Calculated properties

crystal & space group & theory & remark & ΔEf [eV atom⁻¹] \\
\hline
BaInGaTe₄ & P4̄2m & LDA & doubtful: it includes the strain energy of another functional's geometry & -0.72 \\
LuSbO4 & P2/c & MACE-MPA-0 (machine-learned potential) & - & -2.59 \\
B₂NP & P4̄m2 & vdW-DF2 & - & -0.33 \\
Cr₄Zn & I4/m & r2SCAN+rVV10 & doubtful: it includes the strain energy of another functional's geometry & 0.36 \\
BaLaCuO₄ & I4mm & HSE06 & doubtful: it relaxed to a cell whose proportions differ from the given one's by over 8% & -2.11 \\
HgAl₄Sb₄S & R3m & WC & doubtful: it includes the strain energy of another functional's geometry & -0.22 \\
MgCdO₂ & R3m & PBEsol & - & -1.82 \\
BeCd2Te3 & Cc & LDA & doubtful: it includes the strain energy of another functional's geometry & -0.34 \\
BeHgGe2P4 & I-4 & MACE-MPA-0 (machine-learned potential) & - & -0.10 \\
Tl₃VSe₄ & I4̄3m & PBEsol & - & -0.48 \\
BaSbAs & P2₁/m & HSE06 & - & -0.88 \\
SrMg₃SnN₄ & Cm & PBEsol & - & -0.66 \\
Cd₄SeSPo₂ & I4̄ & rSCAN & - & -0.54 \\
La₂Hf₂O₇ & C2/m & HSE06 & - & -3.55 \\
BeCd3SeTe3 & Cm & r2SCAN+SOC & - & -0.53 \\
CaMg₆Sc & P6̄m2 & HSE06 & doubtful: it includes the strain energy of another functional's geometry & -0.02 \\
Sr4PtAu & P4/mmm & LAK & doubtful: it includes the strain energy of another functional's geometry & -0.67 \\
La₄BiAsSb₂ & P2/m & r2SCAN+D3(BJ)-ATM+SOC & - & -1.53 \\
Pt2Rh3Au4 & Fmm2 & PBEsol & - & 0.14 \\
CsVN2 & Fd-3m & RPA@r2SCAN & - & -0.72 \\
Ca₂TlIO₆ & R3 & SevenNet-0 (machine-learned potential) & - & -1.62 \\
Ti₃Mo₅ & P4mm & PET-MAD-S 1.6 (machine-learned potential) & - & -0.09 \\
Ta₃Ir₆CuAu₂ & Immm & optB88-vdW & doubtful: it includes the strain energy of another functional's geometry & -0.36 \\
CsRbLi₂Mg₂O₄ & Cm & PBEsol+D3 & doubtful: it includes the strain energy of another functional's geometry & -2.13 \\
EuFeCoP₂ & I4̄m2 & MACE-MPA-0 (machine-learned potential) & - & -0.92 \\
RbAgZnSe2 & Cmme & PBEsol & - & -0.67 \\
Cs₂PdCuCl₆ & I4/mmm & SevenNet-l3i5 (machine-learned potential) & - & -1.18 \\
WMoCuAl₉ & P312 & HSE06 & doubtful: it includes the strain energy of another functional's geometry & -0.15 \\
LaRh₂B₂N & I4/mmm & PET-OMAD-S (machine-learned potential) & - & -0.94 \\
SrCaMgPSb & Cmc2₁ & PBEsol & - & -1.01 \\
Zr₂GeSi₂ & C2/c & revTPSS & doubtful: it includes the strain energy of another functional's geometry & -0.75 \\
Mn₂RhB₂ & Cmmm & LDA & doubtful: it includes the strain energy of another functional's geometry & -0.21 \\